Compound; Case; Functional; Remark; Result
t-ZrO₂ (110) slab in vacuum (P42/nmc, 2 cation layers); lattice allowed to relax in the film plane, areas evaluated as cut, nothing adsorbed, axes of the 3.6 × 3.6 × 5.2 Å cell; r²SCAN+rVV10; "not checked against measurements; the film left that phase as it relaxed, and what it became depends on the search"; spacing between cation layers 1 and 2 (counted from the surface, mean of both faces) 2.413 Å
free-standing (010) slab of antipolar orthorhombic (Pbca) HfO₂ with 6 cation layers; Miller indices refer to a 10.0 × 5.2 × 5.0 Å cell, 2 O per 50 Å² cell on each surface replaced by 2 F each; r²SCAN+rVV10; not checked against measurements; "spacing between cation layers 1 and 2 (counted from the surface, mean of both faces) 2.580 Å; spacing between cation layers 2 and 3 (counted from the surface, mean of both faces) 2.616 Å; spacing between cation layers 3 and 4 (counted from the surface, mean of both faces) 2.603 Å"